Hf2NbN3 in Cmcm, No. 63, (001)-oriented surface, 8.9-Å-thick slab; GGA-PBEsol; surface energy γ: 1.59 J/m²
Th3B2C3 in P2/m, No. 10, (110)-oriented surface, 10.4-Å-thick slab; GGA-PBEsol; surface energy γ: 1.16 J/m²
PdIr in R-3m, No. 166, (10-11)-oriented surface, 7.1-Å-thick slab; PET-OMAD-S (machine-learned potential); surface energy γ: 2.13 J/m²
FeCoPtNi in Pmm2, (110) surface, 8.4 Å film; PET-OMat-S (machine-learned potential); surface energy γ: 1.80 J/m²